Simulation summary

When TiWO₄ (Pc) is calculated with LDA, the near-Fermi-level density of states (DOS, window half-width ≈ 0.4 eV) is 0.495 states/eV per atom. We ran r²SCAN+rVV10 on substitutional Ga on the Ge site (next to 3 C and 1 Ge) in Ge₂SiC (Cm) (25% Ga) and found that its near-Fermi-level density of states (DOS, window half-width ≈ 0.4 eV) is 0.117 states/eV per atom. We ran r²SCAN on ordered NiGa₀.₅Al₀.₅ (Fm3̄m) and found that its near-Fermi-level density of states (DOS, window half-width ≈ 0.4 eV) is 0.449 states/eV per atom. When substitutional Co on the Ni site in NiSi₂ (Fm3̄m) (12.5% Co) is calculated with GGA-PBEsol, the near-Fermi-level density of states (DOS, window half-width ≈ 0.4 eV) is 0.244 states/eV per atom. We ran LDA on substitutional Nb on the Ta site in TaSnSe₄ (P3̄m1) (25% Nb) (remark: doubtful) and found that its near-Fermi-level density of states (DOS, window half-width ≈ 0.4 eV) is 0.568 states/eV per atom. When CaCu5-type LaNi₅ is calculated with r²SCAN, the near-Fermi-level density of states (DOS, window half-width ≈ 0.4 eV) is 0.810 states/eV per atom, the spin polarisation in the vicinity of the Fermi level is -52.22 % and the highest spin moment of any atom is 0.491 Bohr magnetons. We ran LDA on substitutional W on the Nb site in Ti₂TaNbRu₄ (R3̄m) (1 in 4) and found that its near-Fermi-level density of states (DOS, window half-width ≈ 0.4 eV) is 1.158 states/eV per atom. When Li₂MnTa₃O₈ (R3m) is calculated with r²SCAN, the near-Fermi-level density of states (DOS, window half-width ≈ 0.4 eV) is 0.275 states/eV per atom, the spin polarisation in the vicinity of the Fermi level is 7.74 % and the highest spin moment of any atom is 4.319 Bohr magnetons. When ullmannite-type NiSbSe is calculated with r²SCAN, the near-Fermi-level density of states (DOS, window half-width ≈ 0.4 eV) is 0.447 states/eV per atom. We ran vdW-DF2 on HfNbIr₂O₈ (C2/m) and found that its near-Fermi-level density of states (DOS, window half-width ≈ 0.4 eV) is 0.302 states/eV per atom. When Zr₂NbWC₄ (P1̄) is calculated with rSCAN, the near-Fermi-level density of states (DOS, window half-width ≈ 0.4 eV) is 0.308 states/eV per atom. We ran LDA on La₃YAl₈ (P4̄m2) and found that its near-Fermi-level density of states (DOS, window half-width ≈ 0.4 eV) is 0.565 states/eV per atom.